DFT results

| Formula | Space group | Method | Result |
|---|---|---|---|
| PtCu2Au5 | Pbam | r²SCAN | electron occupation of the 5d subshell per platinum atom 9.2; occupied Pt 5d band centre relative to EF -2.65 eV; electron occupation of the 3d subshell per copper atom 9.8; occupied Cu 3d band centre relative to EF -2.12 eV; electron occupation of the 5d subshell per gold atom 9.7; occupied Au 5d band centre relative to EF -4.50 eV |
| olivine dimagnesium silicate | - | r²SCAN | electron occupation of the 3p subshell per silicon atom 0.9; centroid of the occupied Si 3p PDOS (E_VBM = 0) -3.88 eV; electron occupation of the 2p subshell per oxygen atom 5.3; centroid of the occupied O 2p PDOS (E_VBM = 0) -2.26 eV |
| Mg5Au6Ge | Cmmm | r²SCAN | electron occupation of the 5d subshell per gold atom 9.8; occupied Au 5d band centre relative to EF -5.11 eV; electron occupation of the 4s subshell per germanium atom 1.8; occupied Ge 4s band centre relative to EF -8.34 eV; electron occupation of the 4p subshell per germanium atom 3.3; occupied Ge 4p band centre relative to EF -3.84 eV |
| Sr2Ag12Al5 | R-3m | r²SCAN | electron occupation of the 4d subshell per silver atom 9.8; occupied Ag 4d band centre relative to EF -5.21 eV; electron occupation of the 3p subshell per aluminum atom 2.7; occupied Al 3p band centre relative to EF -3.35 eV |